DFT results

crystal, system, method, remark, result
the gas-phase protolysis Pt(CH3)2(CO)2 + CH3OH → Pt(CH3O)(CH3)(CO)2 + CH4, -, ωB97X-D3(BJ), -, ΔS of reaction at 1 bar and 298 K -38.4 J/(mol K); ZPE contribution to the enthalpy of reaction -1.6 kJ/mol
gas-phase oxidative addition of N2H4 to IrCl3 to form Ir(NH2)2Cl3, -, ωB97X-D3(BJ), -, ΔS of reaction at 1 bar and 298 K -201.2 J/(mol K); ZPE contribution to the enthalpy of reaction 5.0 kJ/mol
ligand-exchange pathway from Sc(CH3)2Br + Al(CH3)3 to Sc(CH3)3 + Al(CH3)2Br in the gas phase, -, ωB97X-D3(BJ), -, ΔS of reaction at 1 bar and 298 K 13.8 J/(mol K); ZPE contribution to the enthalpy of reaction -4.1 kJ/mol
gas-phase addition Mo((CH3)3CN)2Cl2 + NH3 → Mo((CH3)3CNH)((CH3)3CN)(NH2)Cl2, -, ωB97X-D3(BJ), -, ΔS of reaction at 1 bar and 298 K -165.7 J/(mol K); ZPE contribution to the enthalpy of reaction 13.1 kJ/mol
gas-phase abstraction Ru(C6H6)(chd) + F → Ru(cyclo[CH2CHCHCHCHCH])(C6H6) + HF, "chd: 1,3-cyclohexadiene", ωB97X-D3(BJ), -, ΔS of reaction at 1 bar and 298 K 21.6 J/(mol K); ZPE contribution to the enthalpy of reaction -11.9 kJ/mol
reaction of Ta(NH2)2I3 with NH3 to form Ta(NH2)3I2 and HI in the gas phase, -, ωB97X-D3(BJ), -, ΔS of reaction at 1 bar and 298 K -1.3 J/(mol K); ZPE contribution to the enthalpy of reaction -12.6 kJ/mol
the gas-phase reaction Ti(OMe)4 → Ti(OMe)3 + OMe, -, PBE0-D3(BJ), not checked against measurements, "reaction entropy ΔSr (298 K, 1 bar) 180 J/(mol K)"
ligand-exchange pathway from PtH3F3 + SiH4 to PtH4F2 + SiH3F in the gas phase, -, ωB97X-D3(BJ), "a species has a lower, rearranged form; a species is a high-lying triplet, not what would really form", ΔS of reaction at 1 bar and 298 K 17.9 J/(mol K); ZPE contribution to the enthalpy of reaction -3.9 kJ/mol
gas-phase oxidative addition of PH3 to Pt(CH3)2 to form PtH(CH3)2(PH2), -, ωB97X-D3(BJ), "a species has a lower, rearranged form; a species is a high-lying triplet, not what would really form", ΔS of reaction at 1 bar and 298 K -125.9 J/(mol K); ZPE contribution to the enthalpy of reaction 0.7 kJ/mol
gas-phase ligand exchange Nb((CH3)3CN)(N(CH3)2)3 + Si2H6 → NbH((CH3)3CN)(N(CH3)2)2 + CH3N(CH3)SiH2SiH3, -, ωB97X-D3(BJ), -, ΔS of reaction at 1 bar and 298 K 47.9 J/(mol K); ZPE contribution to the enthalpy of reaction 0.1 kJ/mol
gas-phase protolytic ligand exchange between RuF5 and (CH3)2NNH2 forming Ru(CH3N(CH3)NH)F4 and HF, -, ωB97X-D3(BJ), spin-contaminated; a ground state's spin is unsure, ΔS of reaction at 1 bar and 298 K -21.6 J/(mol K); ZPE contribution to the enthalpy of reaction -8.0 kJ/mol
the gas-phase oxidative addition Ir(EtCp) + GeH4 → IrH(EtCp)(GeH3), -, ωB97X-D3(BJ), -, ΔS of reaction at 1 bar and 298 K -162.6 J/(mol K); ZPE contribution to the enthalpy of reaction 8.7 kJ/mol